DFT results

Compound & Symmetry & System & Method & Formation energy with Fermi level in mid gap [eV] \\
\hline
AlO$_{4}$V & C2/m, #12 & Al self-interstitial ($\mathrm{Al_{i}}$), at the allowed chemical potentials that minimize its formation energy & r²SCAN with HSE06 band edges & 1.95 \\